Compound  Space group  Method  Result
C₈H₁₅NO₆  P1, #1  r2SCAN + SOC  magnitude of the valence-band spin splitting 0.00 meV; conduction-electron spin splitting 0.00 meV
C₅H₄O₂S₃  P2₁/c, #14  r2SCAN + SOC  magnitude of the valence-band spin splitting 0.00 meV; valence-band spin-splitting coefficient α 0.00 eV Å; conduction-electron spin splitting 0.00 meV; conduction-band spin-splitting coefficient α 0.00 eV Å
LiAlAs₂O₇  C2, #5  r2SCAN + SOC  magnitude of the valence-band spin splitting 1 meV; conduction-electron spin splitting 0.00 meV
Rb₃ScAs₂  Ibam, #72  r2SCAN + SOC  magnitude of the valence-band spin splitting 0.00 meV; valence-band spin-splitting coefficient α 0.00 eV Å; conduction-electron spin splitting 0.00 meV; conduction-band spin-splitting coefficient α 0.00 eV Å
FrPbCl3  P4/mbm  r2SCAN + SOC  magnitude of the valence-band spin splitting 0.00 meV; valence-band spin-splitting coefficient α 0.00 eV Å; conduction-electron spin splitting 0.00 meV; conduction-band spin-splitting coefficient α 0.00 eV Å
Sr₂CeSnO₆  P2₁/c, #14  r2SCAN + SOC  magnitude of the valence-band spin splitting 0.00 meV; valence-band spin-splitting coefficient α 0.00 eV Å; conduction-electron spin splitting 0.00 meV; conduction-band spin-splitting coefficient α 0.00 eV Å
BiVO4  Pbcn  r2SCAN + SOC  magnitude of the valence-band spin splitting 0.00 meV; valence-band spin-splitting coefficient α 0.00 eV Å; conduction-electron spin splitting 0.00 meV; conduction-band spin-splitting coefficient α 0.00 eV Å
LiH₂F₃  Pnma, #62  r2SCAN + SOC  magnitude of the valence-band spin splitting 0.00 meV; valence-band spin-splitting coefficient α 0.00 eV Å; conduction-electron spin splitting 0.00 meV; conduction-band spin-splitting coefficient α 0.00 eV Å
C₃H₃N₃O₂  P2₁/c, #14  r2SCAN + SOC  magnitude of the valence-band spin splitting 0.00 meV; valence-band spin-splitting coefficient α 0.00 eV Å; conduction-electron spin splitting 0.00 meV; conduction-band spin-splitting coefficient α 0.00 eV Å
lithium hypophosphite  C2/m, #12  r2SCAN + SOC  magnitude of the valence-band spin splitting 0.00 meV; valence-band spin-splitting coefficient α 0.00 eV Å; conduction-electron spin splitting 0.00 meV; conduction-band spin-splitting coefficient α 0.00 eV Å
Rb₅SbS₄Br₂  Amm2, #38  r2SCAN + SOC  magnitude of the valence-band spin splitting 2 meV; conduction-electron spin splitting 0.00 meV
Rb2K3F5  C2/m  r2SCAN + SOC  magnitude of the valence-band spin splitting 0.00 meV; valence-band spin-splitting coefficient α 0.00 eV Å; conduction-electron spin splitting 0.00 meV; conduction-band spin-splitting coefficient α 0.00 eV Å
C₆H₁₂BNO₆  C222₁, #20  r2SCAN + SOC  magnitude of the valence-band spin splitting 0.00 meV; conduction-electron spin splitting 0.00 meV
Nb₂RuPtSn₂  I4̄2d, #122  r2SCAN + SOC  magnitude of the valence-band spin splitting 8 meV; valence-band spin-splitting coefficient α 0.21 eV Å; conduction-electron spin splitting 0.00 meV
TlSbO₂  C2/c, #15  r2SCAN + SOC  magnitude of the valence-band spin splitting 0.00 meV; valence-band spin-splitting coefficient α 0.00 eV Å; conduction-electron spin splitting 0.00 meV; conduction-band spin-splitting coefficient α 0.00 eV Å
KBiHgS₃  P2₁/m, #11  r2SCAN + SOC  magnitude of the valence-band spin splitting 0.00 meV; valence-band spin-splitting coefficient α 0.00 eV Å; conduction-electron spin splitting 0.00 meV; conduction-band spin-splitting coefficient α 0.00 eV Å
Na3As-type rubidium antimonide  -  r2SCAN + SOC  magnitude of the valence-band spin splitting 0.00 meV; valence-band spin-splitting coefficient α 0.00 eV Å; conduction-electron spin splitting 0.00 meV; conduction-band spin-splitting coefficient α 0.00 eV Å
RbNaPtP₂  Cmcm, #63  r2SCAN + SOC  magnitude of the valence-band spin splitting 0.00 meV; valence-band spin-splitting coefficient α 0.00 eV Å; conduction-electron spin splitting 0.00 meV; conduction-band spin-splitting coefficient α 0.00 eV Å
FrLiPbS2  C2/m  r2SCAN + SOC  magnitude of the valence-band spin splitting 0.00 meV; valence-band spin-splitting coefficient α 0.00 eV Å; conduction-electron spin splitting 0.00 meV; conduction-band spin-splitting coefficient α 0.00 eV Å
K2In2B2P4O16(OH)2  P-1  r2SCAN + SOC  magnitude of the valence-band spin splitting 0.00 meV; valence-band spin-splitting coefficient α 0.00 eV Å; conduction-electron spin splitting 0.00 meV; conduction-band spin-splitting coefficient α 0.00 eV Å
Cs₂SiB₄S₉  C2, #5  r2SCAN + SOC  magnitude of the valence-band spin splitting 0.00 meV; conduction-electron spin splitting 4 meV
SbAsF8  P21/m  r2SCAN + SOC  magnitude of the valence-band spin splitting 0.00 meV; valence-band spin-splitting coefficient α 0.00 eV Å; conduction-electron spin splitting 0.00 meV; conduction-band spin-splitting coefficient α 0.00 eV Å
iron tetraphosphide  C2/c, #15  r2SCAN + SOC  magnitude of the valence-band spin splitting 0.00 meV; valence-band spin-splitting coefficient α 0.00 eV Å; conduction-electron spin splitting 0.00 meV; conduction-band spin-splitting coefficient α 0.00 eV Å
Tl₂HgSiTe₄  I4̄2m, #121  r2SCAN + SOC  magnitude of the valence-band spin splitting 2 meV; valence-band spin-splitting coefficient α 0.15 eV Å; conduction-electron spin splitting 9 meV